First-principles data

DFT-r2SCAN gives CdZnSb2 (P21/c) a net spin moment of 0.00 μB/atom.
DFT-r2SCAN predicts that V$_{7}$Fe$_{17}$Ga$_{4}$Al$_{4}$ (I4/mmm, #139) (remark: the magnetic order is undecided) has a net spin moment of 0.07 μB/atom.
r²SCAN+U predicts that Fe$_{2}$O$_{3}$ (Ia-3, #206) has a net spin moment of 0.00 μB/atom. Measurements on Fe2O3 (γ) find a saturation moment per atom of 0.472 μB (4.2 K).
DFT-r2SCAN gives MgAgAs (F-43m) a net spin moment of 0.00 μB/atom.
DFT-r2SCAN gives Be$_{2}$SiO$_{4}$ (Pnma, #62) a net spin moment of 0.00 μB/atom.
DFT-r2SCAN predicts that ScBeZn (P-6m2, #187) has a net spin moment of 0.00 μB/atom.
DFT-PBEsol predicts that MoRe3O8 (P2) has a net spin moment of 0.00 μB/atom.
r²SCAN+rVV10 gives Ge2SiAs (R-3m) a net spin moment of 0.00 μB/atom.
DFT-r2SCAN gives YCo$_{2}$Ge (Pnma, #62) a net spin moment of 0.00 μB/atom.
r²SCAN+U gives wolframite-type iron(II) molybdate (P2/c, monoclinic) (remark: the magnetic order is undecided) a net spin moment of 0.67 μB/atom.
r²SCAN+U predicts that MnVO$_{4}$ (C2/m, #12) has a net spin moment of 0.00 μB/atom.
r²SCAN+rVV10 predicts that CsGdS$_{2}$ (P6$_{3}$/mmc, #194) has a net spin moment of 0.00 μB/atom.